Calculated properties

Calculations on the recoil ejection of F from the surface of Si(111), with one Cl on each top Si atom, then modified (Cl replaced by F: 2.6 per nm²) (kick along the outward normal to the F atom, which has 1 F-Si bond to the surface and lies 0.45 Å below the highest atom, 1.15 nm² cell at 0 K, one trajectory after a recoil of 6.708 eV) with r2SCAN molecular dynamics yield a kinetic energy of the F along the normal (at 6.86 fs) of 4.95 eV, a kinetic energy of the F along the normal (at 15.3 fs) of 3.00 eV, a kinetic energy of the F along the normal (at 24.26 fs) of 1.85 eV, a kinetic energy of the F along the normal (at 38.11 fs) of 1.13 eV and a kinetic energy of the F along the normal (at 55.44 fs) of 0.79 eV.